We ran GFN1-xTB (tight binding) on NbWMo2S8 in Pmm2 (+0.8% uniaxial strain along [100]) and found that its mean atomic volume is 17 Å^3/atom.